{"compound": "wurtzite aluminum nitride", "system": "shear strain of +1.5% between the [1-100] and [11-20] directions", "method": "PBEsol on HSE06 bands with spin–orbit coupling", "electron mobility at 300 K (mean over directions) [cm²/(V s)]": 841.4, "hole mobility at 300 K (mean over directions) [cm²/(V s)]": 71.04, "expt.": "unstrained AlN (P63mc): electron mobility = 426 cm²/(V s); unstrained AlN (wurtzite, P63mc): hole mobility = 14 cm²/(V s) (highest value)"}
{"compound": "MgZnO2", "space_group": "P4/mmm", "method": "PBEsol on HSE06 bands with spin–orbit coupling", "remark": "doubtful", "electron mobility at 300 K (mean over directions) [cm²/(V s)]": 320.1, "electron mobility at 300 K (in the basal plane) [cm²/(V s)]": 321.0, "electron mobility at 300 K (along c) [cm²/(V s)]": 318.4, "electron mobility at 300 K (along the stress) [cm²/(V s)]": 321.0, "electron mobility at 300 K (across the stress, on average) [cm²/(V s)]": 319.7}